Simulation summary

(100)-oriented B19 PdTi surface, thickness t = 13.6 Å by EAM (force field) → surface energy 1.39 J/m²
Bi2AlGa in I-42d by r²SCAN → lattice constant a 6.358 Å, lattice constant c 12.72 Å, density 6.648 g/cm³, mean distance to the nearest neighbour 2.752 Å, shortest distance between two atoms 2.750 Å
Ca3Ga2Ge4 in C2/m, As substituting for Ge (next to 1 Ga and 2 Ge), 1 in 12 by rev-vdW-DF2 → density of states within about 0.4 eV of the Fermi level 0.266 states/eV per atom
RhMnP in P-62m, As incorporated on the P sublattice (AsP) (next to 3 Mn and 6 Rh), substituted fraction x = 1/9 by GGA-PBEsol → substitution energy 1.09 eV
Rh3Ta, (111)-oriented slab, approx. thickness 11 Å, Co instead of the outermost Rh by r²SCAN → work function 4.60 eV
ZrCu2SSeTe in P-1, Po incorporated on the Te sublattice (PoTe), substituted fraction x = 1/4 by r²SCAN → computed widest gap near the Fermi level 0.287 eV, computed gap between filled and empty levels 0.287 eV
(010)-oriented AgPdSr2 surface in P21/m, thickness t = 4.6 Å by HISS → computed band gap 0.00 eV
MnBaP2S8 in P-3 by GGA-PBEsol → bulk modulus 36 GPa
Zn5CdS2Se4 in P3m1, neutral antisite Cd on the Zn sublattice (CdZn) (site 4 of 5), 36-atom simulation cell by r²SCAN → computed widest gap near the Fermi level 1.759 eV, computed gap between filled and empty levels 1.759 eV
ScNbPt2Sn2 in Pmn21 by GGA-PBEsol → lattice constant a 4.423 Å, lattice constant b 8.861 Å, lattice constant c 6.260 Å, density 10.36 g/cm³, mean distance to the nearest neighbour 2.661 Å, shortest distance between two atoms 2.590 Å
VTe2H in R3m, free-standing 2D crystal, 2-layer stack by HISS → computed band gap 1.60 eV
IrInO4 in P21/c, neutral In-on-Ir antisite, 24-atom cell, from the pure elements by MS0 (remark: doubtful: it includes the strain energy of another functional's geometry) → formation energy -0.58 eV